gaseous Cr(C14H24N)2 (C14H24N has SMILES Cc1c(C(C)(C)C)[n-]c(C(C)(C)C)c1C) (from the crystal, s.g. P21/c, 4 f.u./primitive cell) was studied in r2SCAN on an unrelaxed geometry taken from a crystal, where its energy of S = 2 above S = 1 equals 104 kJ/mol and its energy of S = 0 above S = 1 equals 145 kJ/mol.